Simulation summary

crystal  symmetry  case  theory  remark  result  measured
AlB2-type VB<sub>2</sub>  -  -  LDA  -  DOS near E<sub>F</sub> (about ±0.4 eV) 0.366 states/eV per atom  -
β-tin Si  -  -  LDA  -  DOS near E<sub>F</sub> (about ±0.4 eV) 0.379 states/eV per atom  -
Ca<sub>3</sub>Cd<sub>2</sub>Hg  P-3m1, #164  -  LDA  -  DOS near E<sub>F</sub> (about ±0.4 eV) 0.614 states/eV per atom; maximum zone-centre phonon frequency ω<sub>max</sub> of the modelled cell 183.2 1/cm; E<sub>mix</sub> (ref. CaHg and CaCd, both Pm-3m) -0.960 meV/atom  -
TiRh3  Pm-3m  -  AM05  -  DOS near E<sub>F</sub> (about ±0.4 eV) 0.896 states/eV per atom  -
Sn7Si  P-43m  -  PBEsol  -  DOS near E<sub>F</sub> (about ±0.4 eV) 0.087 states/eV per atom; isotropic shear modulus μ (Hill approximation) 24.24 GPa; aggregate Young's modulus Y (VRH) 61.76 GPa; maximum zone-centre phonon frequency ω<sub>max</sub> of the modelled cell 300.3 1/cm; mixing energy relative to Sn and Si in the Fd-3m structure 56.44 meV/atom; ν<sub>H</sub> 0.274  -
BaMg<sub>2</sub>  P6<sub>3</sub>/mmc, #194  -  PBEsol  -  DOS near E<sub>F</sub> (about ±0.4 eV) 0.844 states/eV per atom; isotropic shear modulus μ (Hill approximation) 14.48 GPa; aggregate Young's modulus Y (VRH) 35.95 GPa; elastic constant C<sub>11</sub> 43.07 GPa; elastic constant C<sub>12</sub> 14.72 GPa; elastic constant C<sub>13</sub> 11.31 GPa  -
ZrCo<sub>2</sub>Si<sub>2</sub>  Fmmm, #69  -  PBEsol  -  DOS near E<sub>F</sub> (about ±0.4 eV) 0.572 states/eV per atom; isotropic shear modulus μ (Hill approximation) 117.8 GPa; aggregate Young's modulus Y (VRH) 295.6 GPa; maximum zone-centre phonon frequency ω<sub>max</sub> of the modelled cell 514.5 1/cm; ν<sub>H</sub> 0.254; longitudinal sound speed in the polycrystalline material 7.304 km/s  -
B1 HfC  -  -  r2SCAN  -  DOS near E<sub>F</sub> (about ±0.4 eV) 0.128 states/eV per atom; Drude plasma energy ħω_p averaged over directions 3.670 eV; bulk resistivity × MFP, directional mean 27.97 10⁻¹⁶ Ω m²  -
TiAl  P-3m1, #164  4/4 superlattice  LDA  -  DOS near E<sub>F</sub> (about ±0.4 eV) 0.871 states/eV per atom  -
TaNb  Pm-3m, #221  -  PBE  -  DOS near E<sub>F</sub> (about ±0.4 eV) 1.378 states/eV per atom; mixing energy relative to Nb and Ta in the Im-3m structure -1.699 meV/atom  -
Sc<sub>2</sub>SeN  P4/mmm, #123  -  LDA  doubtful  DOS near E<sub>F</sub> (about ±0.4 eV) 0.301 states/eV per atom  -
hexagonal TiB<sub>2</sub>  -  -  PBE  -  DOS near E<sub>F</sub> (about ±0.4 eV) 0.129 states/eV per atom; isotropic shear modulus μ (Hill approximation) 256.4 GPa; aggregate Young's modulus Y (VRH) 575.9 GPa; elastic constant C<sub>11</sub> 652.6 GPa; elastic constant C<sub>12</sub> 68.82 GPa; elastic constant C<sub>13</sub> 104.9 GPa  shear modulus 263 GPa, Young's modulus 530 GPa (hexagonal), C11 660 GPa (single crystal, dynamic resonance), C12 48 GPa (single crystal, dynamic resonance), C13 93 GPa (single crystal, dynamic resonance)